DFT results

With r²SCAN, we obtain for ThP2 (Pnma) a G of 58 GPa and a tensile modulus of 147 GPa.
Calculations on Rb<sub>2</sub>HgSnSe<sub>4</sub> (I-42m) with r²SCAN yield a G of 12 GPa and a tensile modulus of 30 GPa.
With r²SCAN+U, we obtain for Zn<sub>2</sub>Fe<sub>3</sub>CrO<sub>8</sub> (R-3m) a G of 76 GPa and a tensile modulus of 200 GPa.
Calculations on α-LiBO<sub>2</sub> with r²SCAN yield a G of 37 GPa and a tensile modulus of 92 GPa.